First-principles data

CH3C(CH2)N(a) → CH2C(CH2)N(a) + H(a) on the Al-terminated (001) face of θ-CuAl2 was studied in r2SCAN+rVV10//rev-vdW-DF2 (remark: the same calculation in rev-vdW-DF2 missed its lab check; the surface itself rearranges), where its E_a from the adsorbed reactant equals 1.37 eV.